First-principles data

Within DFT-r2SCAN, monoclinic CaY3Au4Li4 in Cm, No. 8 is found to have a mean distance from Ca to its 12 nearest neighbours of 3.189 Å and a mean distance from Y to its 12 nearest neighbours of 3.194 Å.